crystal, space group, functional, heat of formation [eV atom⁻¹]
BiTiAsO5, P-1, r²SCAN+rVV10, -2.1